DFT results

Formula & Symmetry & System & Method & Result \\
\hline
Cd$_{5}$ZnS$_{4}$TeSe & Pm & - & PBEsol & effective mass of electrons 0.08 m_0 \\
Hf$_{3}$ZrP$_{4}$ & P3m1 & - & PET-OMAD-S (machine-learned potential) & polycrystalline shear modulus in the Voigt-Reuss-Hill approximation 75.55 GPa; isotropic Young's modulus in the Voigt–Reuss–Hill (VRH) scheme 193.3 GPa; C11 201.6 GPa; C12 102.6 GPa; C13 118.9 GPa; C33 239.8 GPa \\
Pd7Cu & Fm-3m & - & SevenNet-0 (machine-learned potential) & longitudinal wave velocity of the polycrystalline aggregate 4.423 km/s; shear sound speed (polycrystalline) 1.889 km/s; Θ$_{D}$ (elastic) 257.3 K \\
Ag2Al2S3Te & C2 & +1.6% uniaxial strain along [001], other dimensions held & MS-PBEl & effective mass of electrons 0.21 m_0 \\
RuGe & C2/m & - & PBEsol & formation energy from the elements -0.12 eV atom⁻¹ \\
ZrSe$_{2}$ & R$\bar{3}$m & - & r²SCAN+D3(BJ) & formation energy from the elements -1.57 eV atom⁻¹ \\
MoAg & R-3m & - & HSE06 & N(E) within ~0.2 eV of E$_{F}$ 0.544 states/eV per atom; mean Fermi speed 8.503 10⁵ m/s \\
Ti$_{5}$Ta & P$\bar{6}$2m & - & HSE12s & lowest zone-center optical phonon frequency (negative if imaginary) 84.03 cm^-1 \\
ZnCd$_{4}$S$_{4}$Se & P1 & -1.5% axial strain in the [010] direction & LDA & calculated lowest direct bandgap 0.808 eV \\
MnCo$_{2}$Pt$_{8}$ & C2/m & -3% equibiaxial strain in (100) & r2SCAN & N(E) within ~0.4 eV of E$_{F}$ 0.780 states/eV per atom; spin polarization near E$_{F}$ -18.09 %; largest atomic spin magnetic moment 3.910 μB \\
Mg$_{2}$STe & Pmc2$_{1}$ & - & LDA & formation energy from the elements -1.16 eV atom⁻¹ \\
Li$_{4}$Zn$_{3}$ & P6/mmm & - & PBEsol & formation energy from the elements -0.15 eV atom⁻¹ \\
Sr$_{2}$PdPt$_{5}$Al$_{4}$ & Cmmm & - & HSEsol & calculated VBM–CBM gap 0.00 eV \\
CaIn$_{2}$O$_{4}$ & Fd$\bar{3}$m & - & r²SCAN+D3(BJ) & effective mass of electrons 0.31 m_0 \\
Pb$_{3}$SnSe$_{4}$ & C2/m & 3 GPa & vdW-DF-cx & atomic volume 27.6 Å³/atom \\
NbCr$_{5}$ & Cmmm & - & PET-OMat-S (machine-learned potential) & bulk modulus B 206 GPa \\